Calculated properties

We ran LDA on a two-dimensional structure of orthorhombic tin monoxide (Pmn2_1) (thickness of 3 layers) and found that its effective mass of electrons is 0.32 m_e.
We ran PET-OMat-S (machine-learned potential) on the orthorhombic PtIrSi2 (010) surface (Pmc2_1) (thickness t = 18.1 Å) and found that its surface energy σ is 2.05 J m-2.
When Si substituting for Al (next to 4 As) in In3Al2As4Sb (Cm) (1 in 6) is calculated with PBE, the ΔE_sub is 1.70 eV.
When the tetragonal tungsten digermanide (100) surface (I4/mmm) (thickness t = 8.3 Å) is calculated with r2SCAN, the surface energy σ is 2.04 J m-2.
We ran LDA on the (10-10) surface of ZrNiAl (P-62m) (11.9 Å film) and found that its mean density of states in a window of roughly ±0.2 eV centred on E_F is 0.717 states/eV per atom.
We ran PBE on a substitutional Cd impurity at the Zn site (CdZn) (12-fold site) in gamma-brass Zn8Ag5 (1 in every 16 substituted) (remark: doubtful: the k-mesh, or the interpolation on it, may be too coarse) and found that its mean density of states in a window of roughly ±0.4 eV centred on E_F is 0.197 states/eV per atom.
When the fluorite-type CuAl2 (110) surface (Fm-3m) (thickness t = 6.1 Å) is calculated with PBEsol+D3, the calculated E_g is 0.00 eV. When bulk CuAl2 (CuAl2 type, I4/mcm) is measured, the band gap is 0 eV (a metal, no gap).
We ran PBE on RbK2AgCr2O8 (P-3m1) and found that its ΔE_f is -1.81 eV/atom.
When a two-dimensional structure of rhombohedral germanium selenide (thickness of 2 layers) is calculated with LDA, the cleaving energy is 0.86 J m-2.
We ran PBE on the (001) surface of Ga2Al2SiO8 (C2/m) (22.5 Å film) and found that its E_vac − E_CBM is 4.93 eV.
When monoclinic cadmium metastannate (C2/m) is calculated with PBEsol, the ΔE_f is -1.41 eV/atom.
We ran PBEsol on the orthorhombic PdCo3 (100) surface (Imm2) (thickness t = 3.9 Å) and found that its magnetic moment is 1.54 μ_B/atom.
We ran r2SCAN+D3(BJ) on a two-dimensional structure of rhombohedral BiSbSe2Te (R3m) (1-layer-thick film) and found that its mean nearest-neighbour (NN) spacing is 2.896 Å, its thickness between the outermost atoms is 7.221 Å and its cell length a is 4.155 Å.
We ran rev-vdW-DF2 on a neutral Nb-on-Mo antisite in NbMoC2 (P-3m1) (36-atom cell, from the pure elements) (remark: doubtful: it includes the strain energy of another functional's geometry) and found that its energy of formation is -0.49 eV.
We ran PBE+D3(BJ) on monoclinic SnVS2Se2 (C2/m) and found that its magnetic moment is 0.13 μ_B/atom.
When the hexagonal Fe3Ge2 (11-20) surface (P-6m2) (thickness t = 5.9 Å) is calculated with PBEsol, the mean nearest-neighbour (NN) spacing is 2.357 Å, the film thickness (nucleus to nucleus) is 4.411 Å and the minimum nearest-neighbour distance is 2.289 Å.
When Hg substituting for Al in In2GaAlP4 (R3m) (1 in 4) is calculated with RPBE (remark: doubtful), the M_tot per cell is 0.298 μB and the maximum spin magnetic moment on a single atom is 0.020 μB.
When AlB2-type hafnium diboride is calculated with r2SCAN, the C33 is 465.8 GPa, the C44 is 269.6 GPa, the ν_H is 0.134, the longitudinal sound velocity v_l (polycrystalline) is 7.305 km/s, the isotropic aggregate V_S is 4.747 km/s and the elastic-constant Debye temperature T_D is 722.9 K. Experiment gives HfB2 (P6/mmm) a Poisson's ratio of 0.12 (298 K) and a Debye temperature of 550 K.
When the orthorhombic WHfO4 (010) surface (Cmmm) (thickness t = 7.0 Å) is calculated with PBE, the mean nearest-neighbour (NN) spacing is 1.981 Å, the film thickness (nucleus to nucleus) is 6.285 Å and the minimum nearest-neighbour distance is 1.894 Å.
When the monoclinic ReMo4 (100) surface (C2/m) (thickness t = 12.7 Å) is calculated with PBE (remark: doubtful: it includes the strain energy of another functional's geometry), the surface energy σ is 2.99 J m-2.
When Hf substituting for Zr in D023 ZrAl3 (I4/mmm) (25% Hf) is calculated with r2SCAN, the cell length a is 3.993 Å, the lattice parameter c is 17.16 Å, the average nearest-neighbor distance at the 12-coordinate dopant site is 2.890 Å and the per-atom volume change ΔV/V_0 is -0.533 %.
When a neutral Ti vacancy defect (VTi) in orthorhombic PtTiSi (Pnma) (24-atom supercell, referenced to the pure elements) is calculated with PBEsol, the energy of formation is 3.26 eV.
When the NaCl-type potassium hydride (110) surface (thickness t = 11.9 Å) is calculated with HSE06, the E_vac − E_CBM is 0.84 eV.
We ran PBEsol on a substitutional Al impurity at the Ge site (AlGe) in orthorhombic Pt2GeSi (Pmn2_1) (1 in every 8 substituted) and found that its ΔE_sub is -1.17 eV.